According to HSE06+D3(BJ), Sb6SeS5 [P1] (remark: doubtful: it includes the strain energy of another functional's geometry) has an alloy formation enthalpy from the Imm2 parent compounds SbSe and SbS of 3.402 meV/atom. At the r2SCAN+D3(BJ) level, Sb$_3$Se$_2$S [P1] (remark: doubtful: it includes the strain energy of another functional's geometry) shows an alloy formation enthalpy from the Imm2 parent compounds SbSe and SbS of 2.580 meV/atom. According to HSE06+D3(BJ), Sb$_3$SeS$_2$ [P1] (remark: doubtful: it includes the strain energy of another functional's geometry) has an alloy formation enthalpy from the Imm2 parent compounds SbSe and SbS of 4.825 meV/atom.